We ran r²SCAN on Hf₂NiRu (#225) and found that its net magnetic moment is 0.00 μB/atom.

When MgNb2O4 (Pnnm) is calculated with GGA-PBEsol, the net magnetic moment is 0.00 μB/atom.

We ran r²SCAN on Ni₃InSn (#166) and found that its net magnetic moment is 0.00 μB/atom.

We ran r²SCAN on TiTa₄VW₄ (#166) (remark: the magnetic order is undecided) and found that its net magnetic moment is 0.00 μB/atom.

When YPaC3 (P4/nmm) is calculated with r²SCAN, the net magnetic moment is 0.00 μB/atom.

We ran r²SCAN on TiRh₄Al (#123) and found that its net magnetic moment is 0.00 μB/atom.

We ran r²SCAN on Cs₃NaGe₉ (#75) and found that its net magnetic moment is 0.00 μB/atom.

When TiV₁₁B₈C₄ (#65) is calculated with r²SCAN, the net magnetic moment is 0.00 μB/atom.

We ran r²SCAN on Zr4Ta5Os2Al (Amm2) and found that its net magnetic moment is 0.00 μB/atom.

When RhPtBe₄ (#22) is calculated with revTPSS, the net magnetic moment is 0.00 μB/atom.

When Mn₂Fe₃Ge (#194) is calculated with r²SCAN (remark: the magnetic order is undecided), the net magnetic moment is 2.40 μB/atom.

We ran r²SCAN on HgZnSnO₄ (#91) and found that its net magnetic moment is 0.00 μB/atom.